GaNTi<sub>2</sub> (No. 194); HSE06 with spin-orbit coupling; band gap by HSE06 with spin-orbit coupling: 0.00 eV
Al<sub>2</sub>Ba<sub>3</sub>Ge<sub>2</sub> (No. 71); DFT (r2SCAN); shear modulus: 23 GPa; Young's modulus: 56 GPa
Cs2SiO2S (C2/m); r²SCAN+rVV10; formation energy: -2.15 eV/atom
IrO<sub>4</sub>Sc (No. 13); DFT (r2SCAN); density: 7.35 g/cm³; energy above competing phases: 74 meV/atom; cohesive energy: 5.76 eV/atom; states at Fermi level: 0.21 per eV per atom